* LaPdAuZn [R3m, no. 160]: SevenNet-l3i5 (machine-learned potential) heat of formation -0.73 eV/atom
* TiSnSe2Te2 [C2/m]: DFT-LDA (remark: doubtful: it includes the strain energy of another functional's geometry) heat of formation -0.53 eV/atom
* LaTaN2O [Ima2, no. 46]: SevenNet-0 (machine-learned potential) (remark: doubtful) heat of formation -2.00 eV/atom
* BiInSb2S6 [R3m]: DFT-LDA heat of formation -0.42 eV/atom
* Na2ScSbTe4 [P2/m, no. 10]: DFT-LDA heat of formation -0.82 eV/atom
* Hf5AlC2 [P-6m2, no. 187]: DFT (PBEsol) heat of formation -0.62 eV/atom
* MgTiCu2 [Fm-3m, no. 225]: revTPSS heat of formation -0.05 eV/atom
* La2InTe [Cmcm, no. 63]: r2SCAN meta-GGA heat of formation -1.26 eV/atom
* CsRbLa2O4 [P-6m2, no. 187]: r2SCAN meta-GGA heat of formation -2.87 eV/atom
* Zn2GeSiN4 [I-4]: PBEsol+D3(BJ) (remark: doubtful: it includes the strain energy of another functional's geometry) heat of formation -0.64 eV/atom
* Hg5Zn2Te7 [I-4m2, no. 119]: rev-vdW-DF2 heat of formation -0.27 eV/atom
* La3ZnCdSn2 [Imm2, no. 44]: MS2 (remark: doubtful: it includes the strain energy of another functional's geometry) heat of formation -0.66 eV/atom
* Cs2AgIrCl6 [P-3m1, no. 164]: DFT-LDA (remark: doubtful: it includes the strain energy of another functional's geometry) heat of formation -1.28 eV/atom
* La2NiTe [R-3m, no. 166]: r2SCAN+rVV10 heat of formation -0.94 eV/atom
* TaNbAsN [Pc, no. 7]: HSE06 hybrid DFT heat of formation -0.65 eV/atom
* Mg8SeSTe6 [Pm]: DFT-LDA heat of formation -0.97 eV/atom
* CsBeBr2Cl [Cmc21, no. 36]: PBEsol+D3(BJ) (remark: doubtful: it includes the strain energy of another functional's geometry) heat of formation -1.70 eV/atom
* Ga3AlN4 [R3m]: DFT (PBEsol) heat of formation -0.80 eV/atom
* LiTaOsSi [F-43m, no. 216]: DFT (PBEsol) heat of formation -0.49 eV/atom
* KLiMgO2 [C2/m, no. 12]: SCAN+rVV10 (remark: doubtful: it includes the strain energy of another functional's geometry) heat of formation -2.24 eV/atom
* Sr3Bi2O8 [R-3m, no. 166]: r2SCAN+D3(BJ)-ATM heat of formation -1.93 eV/atom
* AgPbAlTe3 [Cm, no. 8]: r2SCAN+rVV10 heat of formation -0.32 eV/atom
* IrAsSe [P213, no. 198]: DFT (PBEsol) heat of formation -0.55 eV/atom
* Ba4N2FI [R-3m, no. 166]: r2SCAN+SOC heat of formation -1.63 eV/atom
* SrYSn4 [I-4m2, no. 119]: HSE06 hybrid DFT heat of formation -0.39 eV/atom
* YAlSi [I41md, no. 109]: SevenNet-l3i5 (machine-learned potential) heat of formation -0.63 eV/atom
* SrAgAsO4 [Cmcm, no. 63]: vdW-DF-cx heat of formation -1.73 eV/atom
* Ta2V [I4/mmm, no. 139]: PET-OMAD-S (machine-learned potential) heat of formation 0.01 eV/atom
* ZnMoN2 [P63mc]: PET-OMat-S (machine-learned potential) heat of formation -0.34 eV/atom
* Ti2AlC [R-3m, no. 166]: DFT-LDA heat of formation -0.72 eV/atom
* Fr2Ag3Cl5 [C2/m, no. 12]: PET-MAD-S 1.6 (machine-learned potential) heat of formation -1.29 eV/atom
* Ti2Ru3RhAl2 [P4/mmm]: PET-OMAD-S (machine-learned potential) heat of formation -0.85 eV/atom